Simulation summary

TbAuAl in Pnma by r2SCAN -> shear modulus of elasticity 49.0 GPa, modulus of elasticity in tension 127 GPa, lateral contraction ratio ν 0.29, calculated density 10.2 g/cm^3, bulk modulus B 102 GPa, Ranganathan–Ostoja-Starzewski anisotropy index 0.27
CrTiC in #189 by r2SCAN -> shear modulus of elasticity 190 GPa, modulus of elasticity in tension 457 GPa, lateral contraction ratio ν 0.20, calculated density 6.09 g/cm^3, bulk modulus B 254 GPa, Ranganathan–Ostoja-Starzewski anisotropy index 0.01
Pt$_8$Ru$_2$Ni in #12 by r2SCAN -> shear modulus of elasticity 101 GPa, modulus of elasticity in tension 269 GPa, lateral contraction ratio ν 0.33, calculated density 18.8 g/cm^3, bulk modulus B 261 GPa, Ranganathan–Ostoja-Starzewski anisotropy index 0.24
Ag$_2$CaF$_4$ in #65 by r2SCAN -> shear modulus of elasticity 11.1 GPa, modulus of elasticity in tension 30.5 GPa, lateral contraction ratio ν 0.37, calculated density 4.60 g/cm^3, bulk modulus B 34.1 GPa, Ranganathan–Ostoja-Starzewski anisotropy index 1.6
Na14Cd2O9 in P-3 by r2SCAN -> shear modulus of elasticity 29.9 GPa, modulus of elasticity in tension 76.2 GPa, lateral contraction ratio ν 0.27, calculated density 3.12 g/cm^3, bulk modulus B 55.9 GPa, Ranganathan–Ostoja-Starzewski anisotropy index 0.08
ZrSm$_2$S$_5$ in #62 by r2SCAN -> shear modulus of elasticity 46.7 GPa, modulus of elasticity in tension 119 GPa, lateral contraction ratio ν 0.27, calculated density 5.43 g/cm^3, bulk modulus B 86.5 GPa, Ranganathan–Ostoja-Starzewski anisotropy index 0.16
Sr2OI2 in Ibam by r2SCAN+rVV10 -> shear modulus of elasticity 11.6 GPa, modulus of elasticity in tension 30.9 GPa, lateral contraction ratio ν 0.33, calculated density 4.73 g/cm^3, bulk modulus B 28.9 GPa, Ranganathan–Ostoja-Starzewski anisotropy index 1.8
WP$_4$ in #15 by r2SCAN -> shear modulus of elasticity 106 GPa, modulus of elasticity in tension 258 GPa, lateral contraction ratio ν 0.22, calculated density 6.28 g/cm^3, bulk modulus B 150 GPa, Ranganathan–Ostoja-Starzewski anisotropy index 0.80